Task: estimate the r2SCAN result for Y2MnPt3Ge4 in P-4m2.
Answer: maximum sphere-projected spin moment 3.72 μ_B

Task: estimate the r2SCAN+U result for Li5MnO4 in P-1.
Answer: maximum sphere-projected spin moment 3.32 μ_B

Task: estimate the r2SCAN result for Y4Cu6MnS10 in P-1.
Answer: maximum sphere-projected spin moment 4.29 μ_B

Task: estimate the r2SCAN result for FePt3Sb8 in P2/m.
Answer: maximum sphere-projected spin moment 1.66 μ_B

Task: estimate the r2SCAN result for CuMg3O4 in Pm-3m.
Answer: maximum sphere-projected spin moment 0.39 μ_B

Task: estimate the r2SCAN+rVV10 result for C18H16MnN5O4 in P-1.
Answer: maximum sphere-projected spin moment 3.15 μ_B

Q: What does r2SCAN give for Mg2Co3Ge in R-3m?
A: The maximum sphere-projected spin moment is 1.64 μ_B.

Task: estimate the r2SCAN result for W2FeNi6 in C2/m.
Answer: maximum sphere-projected spin moment 2.14 μ_B